PBEsol on HSE06 geometries run on wurtzite ZnO (space group P63mc), defect pair of a Li dopant on a Zn site and the Zn vacancy (Li_Zn–V_Zn), charge -2, spin 1/2, about C1 symmetry, nucleus: Zn with 4 O at 1.95 to 1.97 Å, 1.97 Å from the atom with the most spin finished: quadrupole coupling eQVzz/h of ⁶⁷Zn = 11.3 MHz, net spin on the atom (in its Voronoi cell) = 0.014 electrons